DFT results

Pt replacing Rh (Pt(Rh)) (9-fold site) in Rh2Al5 (P6_3/mmc, #194) (substitution level 1/8) was studied in hybrid DFT (HSE06), where its electronic density of states near the Fermi level (within about 0.4 eV) equals 0.186 states/eV per atom.
Within hybrid DFT (HSE06), the (010) surface of La2YScO6 (P21/c) (11.8 Å film) is found to have a calculated Eg (direct) of 4.652 eV.
HfZrNi2Au (Cmmm, #65) was studied in PET-OMat-S (machine-learned potential), where its bulk modulus B0 equals 156 GPa.
Within DFT (PBEsol), a (110) slab of VInF3 (C2/m, #12) (thickness t = 11.1 Å) is found to have a vacuum work function of 3.75 eV.
Within HSE12s, a (010) slab of Ca2PtAu (Amm2, #38) (thickness t = 7.8 Å) is found to have a calculated electronic band gap of 0.00 eV.
Within hybrid DFT (HSE06), the (101) surface of SrNi2Ga2 (I4/mmm) (11.5 Å film) is found to have a calculated electronic band gap of 0.00 eV.
Sb replacing Si (Sb(Si)) in Pt3Si (Pnma, #62) (substitution level 1/8) was studied in hybrid DFT (HSE06), where its energy of substitution equals 1.94 eV.
Within DFT (PBEsol), Ag7AuCuSn2 (Cm, #8) is found to have a formation enthalpy of -0.02 eV per atom.
Within MACE-MPA-0 (machine-learned potential), Fe3Pt2Pd2Ni3 (P4mm) is found to have a Voigt–Reuss–Hill shear modulus of 75.06 GPa, an E_Hill of 199.4 GPa, a c11 of 314.8 GPa, a c12 of 98.11 GPa, a c13 of 165.8 GPa and a c33 of 250.2 GPa.
ScPd7Ge2 (I4/mmm, #139) was studied in DFT (r2SCAN), where its formation enthalpy equals -0.66 eV per atom.
Within hybrid DFT (HSE06), AgCdGaTe2Se (Cc, #9) is found to have a mass density of 5.699 g/cc, a mean NN distance of 2.578 Å, a length of lattice vector a of 7.728 Å, a lattice parameter b of 13.10 Å, a lattice constant c of 7.701 Å and a lattice angle β of the conventional cell of 111.1 °.
Within HISS, Pt2NiCu5 (Pmmm, #47) is found to have an electronic density of states near the Fermi level (within about 0.4 eV) of 0.319 states/eV per atom.
Within BLYP, a (11-20) slab of ordered Li3As0.5Sb0.5 (P-6m2, #187) (thickness t = 9.0 Å) is found to have an E_vac − E_VBM of 3.44 eV.
The (100) surface of Pb2CdS3 (Imm2) (10.6 Å film) was studied in DFT (r2SCAN), where its specific surface energy equals 0.48 J/m2.
A (110) slab of Ir5Rh (Amm2, #38) (thickness t = 4.6 Å) was studied in DFT (r2SCAN) (remark: doubtful: it includes the strain energy of another functional's geometry), where its specific surface energy equals 2.73 J/m2.
The (11-20) surface of Nb2CSi (P63/mmc) (6.4 Å film) was studied in DFT (PBEsol), where its specific surface energy equals 2.72 J/m2.
Within DFT (PBEsol), a (101) slab of AuAgIn4 (P4/mmm, #123) (thickness t = 3.8 Å) (remark: doubtful) is found to have a vacuum work function of 4.00 eV.
Within DFT (r2SCAN), ordered ZrSn0.375Si0.125Ge0.5 (Cm, #8) is found to have an atomic volume of 20.2 Å^3/atom.
Within DFT (r2SCAN), Ti5NbZn6 (Immm, #71) (remark: doubtful; without LO-TO splitting) is found to have an ω_max(Γ) of 264 cm^-1.
Within DFT (r2SCAN), ordered MgSn0.5Si0.5As2 (I-4, #82) is found to have a shear sound speed (polycrystalline) of 2.663 km s⁻¹ and a θD^el of 300.8 K.
Within SCAN+rVV10, a 2D slab of Mg2SeI2 (P-3m1, #164) (number of layers: 2) is found to have a calculated Eg (direct) of 3.643 eV.
Within hybrid DFT (HSE06), a (010) slab of ordered Cd0.8Hg0.2S0.8Se0.2 (Imm2, #44) (thickness t = 4.2 Å) is found to have a specific surface energy of 0.27 J/m2.
Within hybrid DFT (HSE06), Ti replacing Zr (Ti(Zr)) in ZrMnFeP2 (I-4m2, #119) (substitution level 1/5) is found to have an energy of substitution of 1.10 eV.
Fe substituting for Rh (next to 12 Rh) in TaRh7 (Fm-3m) (1 in 28) was studied in r²SCAN+rVV10 (remark: doubtful), where its total magnetization of the cell equals 0.579 μB.